Computed values

formula  space group  case  functional  remark  formation energy E_f [eV]
Pd3Se2  R32, rhombohedral  neutral Se self-interstitial (Se(i)), supercell of 45 atoms, under palladium-rich conditions  HSE06  doubtful: it includes the strain energy of another functional's geometry  2.97
AlLiO6Pb2  R3, rhombohedral  neutral Pb vacancy (VPb) (site 1 of 2), supercell size: 40 atoms, reference: pure elements  LDA  doubtful: it includes the strain energy of another functional's geometry  8.93
Mg5Sr  P6/mmm, hexagonal  neutral H in an interstitial position (H(i)), supercell of 72 atoms, under magnesium-rich conditions  MACE-MPA-0 (machine-learned potential)  -  -0.32
Cl2INa  R-3m, rhombohedral  neutral Na vacancy (VNa), supercell size: 28 atoms, reference: pure elements  r2SCAN+D3(BJ)  doubtful: it includes the strain energy of another functional's geometry  3.94
Lu2O7Si2  P2_1/c, monoclinic  neutral O vacancy (VO) (site 3 of 4), supercell size: 44 atoms, reference: pure elements  HSE06  -  6.20
C4Ge7Si3  Cm, monoclinic  neutral Ge vacancy (VGe) (site 3 of 7), supercell size: 42 atoms, reference: pure elements  PBEsol  -  2.28
Y2GaSnGe  P21/m  neutral Y vacancy, 30-atom cell, from the pure elements  r2SCAN  doubtful: it includes the strain energy of another functional's geometry  3.70
Al3GePt4Y2  P-4m2, tetragonal  neutral Y vacancy (VY), supercell size: 30 atoms, reference: pure elements  MS1  doubtful: it includes the strain energy of another functional's geometry  4.42
AlFe8Ti3  R3m, rhombohedral  neutral Ti vacancy (VTi) (next to 12 Fe and 4 Ti), supercell size: 36 atoms, reference: pure elements  PBEsol  doubtful  3.71
ScBiRu2O6  R3  neutral O interstitial, 30-atom cell, from the pure elements  HSE06  doubtful: it includes the strain energy of another functional's geometry  0.60
IrLiSiTi  F-43m, cubic  neutral Si vacancy (VSi), supercell size: 64 atoms, reference: pure elements  HSE06  doubtful: it includes the strain energy of another functional's geometry  5.36
Mo2NbSe8W  Cm, monoclinic  neutral W antisite on the Mo site (WMo) (site 2 of 2), supercell size: 24 atoms, reference: pure elements  HSE06  doubtful: it includes the strain energy of another functional's geometry  0.37
TiPt2Al  P4/mmm  neutral Al vacancy, 32-atom cell, from the pure elements  PBEsol  -  1.21
Ga8S3Se4Te  P3m1, trigonal  neutral Ga antisite on the Se site (GaSe) (site 2 of 4), supercell size: 48 atoms, reference: pure elements  r2SCAN+D3(BJ)  -  3.39
In2Ga2Se5Te  P1  neutral In interstitial, 30-atom cell, from the pure elements  HSE06+D3(BJ)  doubtful: it includes the strain energy of another functional's geometry  0.78
Ag14GeSn  Amm2, orthorhombic  neutral O in an interstitial position (O(i)), supercell size: 32 atoms, reference: pure elements  MACE-MPA-0 (machine-learned potential)  -  -0.91